Computed values

| Crystal | Space group | System | Method | Remark | Result |
|---|---|---|---|---|---|
| hydroxyl-terminated monoclinic-phase HfO₂(001) carrying 7.6 bridging OH groups per nm², after 3.8 OH groups per nm² were each replaced by one F | - | reaction OH(surface) + 1/2 F2(g) → F(surface) + 1/2 O2(g) + 1/2 H2(g), 1.05 nm² cell | RPBE//r2SCAN+rVV10 | not checked against measurements | mean reaction energy between zero coverage and this coverage -0.89 eV |
| In-Ga-Zn oxide (amorphous, 4:2:3 metal atomic ratio) | - | Zn atom (bonded to 4 O at 1.92 to 2.07 Å), defect-free, quenched sample 5 | r2SCAN with semicore states | such values missed their lab check; a learned potential made the glass | ⁶⁷Zn quadrupole coupling constant (C_Q) -25.1 MHz |
| InGaZnO4 | P2/m | F on O's site next to Li on Zn's site, with its cations ordered, in its lowest form at each charge | HSE06 | not checked against measurements | V_rel (q = 0) -1.6 Å³; slope of the defect formation energy versus biaxial strain in the (001) plane (tensile positive) for charge state 0 -31 meV/%; dE_f/dε (uniaxial stress ∥ [100], tensile ε > 0, q = 0) -13 meV/% |
| Hf₀.₅Zr₀.₅O₂:Ce (Pca2₁, Ce on 6.25% of cation sites) | - | (001) film at 0% biaxial strain, one quasi-random Hf15Zr15Ce2O64 cell, uniform polarization reversal with oxygen crossing the cation planes, through Pbcm | PBEsol | not checked against measurements | switching barrier Eb 152.4 meV per formula unit; energy difference between the reversed and initial states at fixed dopant positions 0.0 meV per formula unit; ferroelectric polarization Ps along c, half of the total reversal 2P_s 68.8 μC/cm2 |
| amorphous Al3O3N | - | one He atom | rev-vdW-DF2 on r2SCAN+rVV10 geometries | not checked against measurements; a learned potential made the glass | median of ETS − E_gas for permeation over 5 cells (TS: highest point of the easiest path through the glass, gas: free-gas reference state) 1.92 eV; median diffusion barrier over 5 cells (highest point on the lowest-barrier path through the glass, relative to the lowest-energy site) 1.58 eV |
| periodic bulk crystal of NiCl₂ | R-3m | etch reaction NiCl2(s) + SMe2(g) → NiCl2(SMe2)(g) | r2SCAN+rVV10 | - | overall reaction energy, normalised to the number of atoms removed 1.34 eV |
| clean monoclinic ZrO₂(1̄11) | - | ordered monolayer of the phosphonic acid C18H39O3P (R-PO(OH)2 → RPO3H* + H*, R = octadecyl, H* on a surface anion), 4.51 molecules per nm², 2 per cell | optB88-vdW on rev-vdW-DF2 geometries | not checked against measurements; a proton has passed between the heads, so the equation gives their average form | SAM formation energy per molecule vs the unfunctionalized surface and gas-phase precursor (negative if exothermic) -4.68 eV |
| isolated Zr⁰–Os⁰ atom pair | - | lowest electronic state found, relative to the separate atoms | scalar-relativistic LDA | not checked against measurements | pair potential V(r) at r = 0.8 Å 619.5 eV; pair potential V(r) at r = 0.9 Å 366.5 eV; pair potential V(r) at r = 1 Å 217.2 eV |
| bare Ru(0001) | - | chlorotrimethylsilane adsorbed, 1.01 nm² cell | transition-state theory on optB88-vdW//r2SCAN+rVV10 | not checked against measurements | Arrhenius parameter Ea of molecular desorption at 250 °C 0.67 eV; decadic logarithm of the molecular desorption rate constant in s⁻¹ at 150 °C 7.9; decadic logarithm of the molecular desorption rate constant in s⁻¹ at 250 °C 9.4; decadic logarithm of the molecular desorption rate constant in s⁻¹ at 350 °C 10.4; decadic logarithm of the molecular desorption rate constant in s⁻¹ at 450 °C 11.2 |
| gas-phase reaction AlH2Cp → AlH + CpH | - | - | RPBE//PBE0-D3(BJ) | the same calculation in ωB97M-V missed its lab check on main-group barriers; a bond opens before this saddle, over an unknown barrier | one-step enthalpy of activation, 298 K 184.3 kJ/mol |
| gas-phase dissociative ionization e⁻ + FeCp(SiH3)(CO)2 → FeCp(SiH3)(CO)⁺ (rearranged) + CO + 2 e⁻ | - | - | PBE0-D3(BJ)//ωB97X-D3(BJ) | not checked against measurements; the double hybrid and the other functionals disagree; a ground state's spin is unsure | thermodynamic threshold energy at 0 K 8.76 eV |
| hydrogen abstraction from N₂H₄* by acac*, yielding NH₂NH* and Hacac*, on Mo(110) | - | Hacac: acetylacetone (enol), acac: acetylacetonate | r2SCAN+rVV10//rev-vdW-DF2 | the same calculation in rev-vdW-DF2 missed its lab check; a lower minimum lies just before the saddle | activation energy relative to the separately adsorbed reactants 0.81 eV |
| gas-phase reaction Hf(nPr)4 → HfH(nPr)3 + propene | - | - | r2SCAN-D4//PBE0-D3(BJ) | not checked against measurements | 298 K reaction enthalpy 121.6 kJ/mol |
| gas-phase reaction e + NbO → Nb⁺ + O + 2e | - | - | B2GP-PLYP-D3(BJ)//ωB97X-D3(BJ) | not checked against measurements; an atom's spin-orbit lowering may be too small | thermodynamic threshold energy at 0 K 14.46 eV |
| gaseous chlorodiethylaluminium (AlEt2Cl) | - | Al atom (bonded to 2 C and Cl), isolated molecule | HSE06 ΔSCF on r2SCAN+rVV10 geometries | its lab check passed, but lacked some of these elements | Al 2p3/2 XPS peak shift in binding energy, referenced to Al with 3 bonded Cl neighbours in AlCl₃ vapour -2.54 eV |
| *CF₂ → *CF + *F over Ir(111) | - | - | harmonic transition-state theory on r2SCAN+rVV10//rev-vdW-DF2 | the same calculation in rev-vdW-DF2 missed its lab check on barriers | log10(k1/s⁻¹), forward step, T = 200 °C 9.5; log10(k1/s⁻¹), forward step, T = 300 °C 10.1; log10(k1/s⁻¹), forward step, T = 400 °C 10.5; log10 of the reverse reaction rate per site in s⁻¹ at unit coverages and 300 °C 4.3 |